DFT results

We ran DFT (r2SCAN) on Li4MgPt2Al (P-4m2) and found that its formation energy from the elements is -0.64 eV/atom. We ran DFT (r2SCAN) on Ca2LaIn9 (P4/mmm) and found that its formation energy from the elements is -0.47 eV/atom. We ran DFT (r2SCAN) on K4BaU3O12 (Im-3m) and found that its formation energy from the elements is -3.00 eV/atom. We ran DFT (r2SCAN) on L10 TiGa (P4/mmm) and found that its formation energy from the elements is -0.53 eV/atom. We ran DFT (r2SCAN) on Cd2URuO8 (Cmmm) and found that its formation energy from the elements is -1.79 eV/atom. We ran r2SCAN+rVV10 on Cs4Rb3TlI8 (R-3m) and found that its formation energy from the elements is -1.60 eV/atom. When Ba2Pt3CuZn4 (P-4m2) is calculated with DFT (r2SCAN), the formation energy from the elements is -0.57 eV/atom. We ran DFT (r2SCAN) on Co14NiPt (Amm2) and found that its formation energy from the elements is 0.00 eV/atom. We ran r2SCAN+rVV10 on Li3TlTiS4 (P-43m) and found that its formation energy from the elements is -1.29 eV/atom. We ran r2SCAN+rVV10 on RbCd2Cl5 (Cmcm) and found that its formation energy from the elements is -1.65 eV/atom. We ran DFT (r2SCAN) on K3Al4(PO4)2F9 (P21/m) and found that its formation energy from the elements is -3.29 eV/atom. When C12H14N4O4 (Fdd2) is calculated with r2SCAN+rVV10, the formation energy from the elements is -0.28 eV/atom. We ran DFT (r2SCAN) on Rb3Cd2ZnF9 (P-3m1) and found that its formation energy from the elements is -2.75 eV/atom. We ran DFT (r2SCAN) on AgZn4Ga4 (I4/mmm) and found that its formation energy from the elements is 0.10 eV/atom. When YRu2Ga2C (P4/mmm) is calculated with DFT (r2SCAN), the formation energy from the elements is -0.46 eV/atom. When Na3Cr2USe6 (C2/m) is calculated with DFT (r2SCAN), the formation energy from the elements is -1.26 eV/atom.